Simulation summary

Formula	Functional	Remark	Migration energy of the substitutional sulfur–copper vacancy complex along [1-10] [eV]	Migration energy of the substitutional sulfur–copper vacancy complex along [55-2] [eV]	Em(S_i) along [1-10], interstitial or interstitialcy [eV]	Em(S_i) along [55-2], interstitial or interstitialcy [eV]
S diffusion along the Σ27 (115)[1-10] symmetric tilt grain boundary in fcc Cu	DFT-r2SCAN	this method missed its lab check	0.62	0.69	0.35	1.30